Computed values

DFT (r2SCAN) predicts that cubic Mn₃Pb (space group Fm3̄m) (cell parameters taken from Mn₃Ge) has a softest optical mode frequency at q = 0 (negative if unstable) of 213.5 cm^-1.

r2SCAN+D3(BJ)-ATM gives rhombohedral MgCdZnTeO₆ (space group R3) a computed Eg (direct) of 2.489 eV.